At the ωB97X-D3(BJ) level, gaseous Ge(O)H⁻ (singlet, anion of: hydridooxogermanium) shows a zero-point energy of 0.190 eV.
At the ωB97X-D3(BJ) level, gaseous MoF5(NHtBu)⁺ (doublet, cation of: (tert-butylamido)pentafluoromolybdenum) (remark: the ion is at best metastable) shows a zero-point energy of 4.110 eV.
At the ωB97X-D3(BJ) level, gaseous RhH(PF3)4⁻ (doublet, anion of: hydridotetrakis(trifluorophosphine)rhodium) shows a zero-point energy of 1.264 eV.
According to ωB97X-D3(BJ), gaseous SiCl2⁺ (doublet, cation of: silicon dichloride) has a zero-point energy of 0.092 eV.
At the ωB97X-D3(BJ) level, gaseous Ni(C2H4)(CO)2 (name: dicarbonyl(ethylene)nickel) shows a zero-point energy of 1.915 eV.
According to ωB97X-D3(BJ), gaseous IrO2H⁺ (doublet, cation of: hydridodioxoiridium) has a zero-point energy of 0.364 eV.
According to ωB97X-D3(BJ), gaseous Ti(NH3)⁺ (quartet, cation of: amminetitanium) has a zero-point energy of 1.031 eV, a lowest harmonic wavenumber of 287 cm-1 and a highest harmonic wavenumber of 3555 cm-1.
At the ωB97X-D3(BJ) level, gaseous BF3(NHMe2)⁺ (doublet, in loosely held pieces, cation of: (dimethylamine)trifluoroboron) shows a zero-point energy of 2.828 eV.
At the ωB97X-D3(BJ) level, gaseous GeMe2(NH2) (name: amidodimethylgermanium) shows a zero-point energy of 2.690 eV.
According to ωB97X-D3(BJ), gaseous AlCl2(NCO)⁺ (doublet, cation of: dichloro(isocyanato)aluminium) has a zero-point energy of 0.422 eV, a lowest harmonic wavenumber of 26 cm-1 and a highest harmonic wavenumber of 2006 cm-1.
At the ωB97X-D3(BJ) level, gaseous AlCl3(py) (name: trichloro(pyridine)aluminium) shows a zero-point energy of 2.654 eV.
At the ωB97X-D3(BJ) level, gaseous Zr(SiH3)(OMe)3⁺ (doublet, cation of: trimethoxo(silyl)zirconium) shows a zero-point energy of 4.051 eV.